We ran DFT-HSE06 on ordered Hf₀.₅Zr₁.₅Hg [P4mm] and found that its bulk modulus K is 112 GPa.
When ordered Ba₀.₅Sr₀.₂₅Ca₀.₂₅ [Pmmm] is calculated with DFT-PBEsol, the bulk modulus K is 11 GPa.
We ran DFT-HSE06 on ScHf₂Cu₃ [P4/mmm] and found that its bulk modulus K is 112 GPa.
When ScB2 [P6/mmm] (on the lattice of AlB2) is calculated with PET-OMAD-S (machine-learned potential), the bulk modulus K is 305 GPa.
We ran DFT-PBEsol on YCoNiB₂ [I4̄m2] and found that its bulk modulus K is 151 GPa.
When YCo₃NiSn [P2/m] is calculated with DFT-PBEsol, the bulk modulus K is 138 GPa.
When Nb₂V₃Al [R3̄m] is calculated with DFT-PBEsol, the bulk modulus K is 183 GPa.
We ran DFT-PBEsol on CaAg₂Se₄ [I4₁/a] and found that its bulk modulus K is 43 GPa.
We ran DFT-PBEsol on Ba₃PdO₄ [I4/mmm] and found that its bulk modulus K is 90 GPa.
When ordered CsAuTe₀.₅Se₂.₅ [C2] is calculated with DFT-PBEsol, the bulk modulus K is 17 GPa.
We ran DFT-PBEsol on Ba₂Al₇Ge [P4̄m2] and found that its bulk modulus K is 56 GPa.
We ran BEEF-vdW on Y3NiAl4 [Im-3m] and found that its bulk modulus K is 68 GPa.
When Cd₃Sc₃As₃SeS₂ [Cm] is calculated with SevenNet-l3i5 (machine-learned potential), the bulk modulus K is 48 GPa.
We ran DFT-PBEsol on Sr3ZnGe3Si2 [P-62m] and found that its bulk modulus K is 46 GPa.
When Zn3STe2 [P3m1] is calculated with DFT-PBEsol, the bulk modulus K is 56 GPa.
When V₆Mo₃Mn₂Cr [Cmmm] is calculated with DFT-PBEsol, the bulk modulus K is 245 GPa.
We ran DFT-PBEsol on TaNi₄Cu [F4̄3m] and found that its bulk modulus K is 236 GPa.
When Sr2MgP2 [Cmc21] is calculated with PET-MAD-S 1.6 (machine-learned potential), the bulk modulus K is 45 GPa.
When Sn₃AsO₄F₃ [R3] is calculated with SevenNet-0 (machine-learned potential), the bulk modulus K is 9 GPa.
We ran DFT-PBEsol on Ti₂FeIr₂NiAl₂ [P4̄m2] and found that its bulk modulus K is 222 GPa.
We ran PET-MAD-S 1.6 (machine-learned potential) on BaPt3P [P4mm] and found that its bulk modulus K is 121 GPa.
We ran DFT-PBEsol on Sc6As3Te2Se [C2/m] and found that its bulk modulus K is 83 GPa.
When CaAgSbO₄ [I4̄] is calculated with DFT-r2SCAN, the bulk modulus K is 34 GPa.
We ran vdW-DF3-opt1 on CdCaTe2 [P4/mmm] and found that its bulk modulus K is 46 GPa.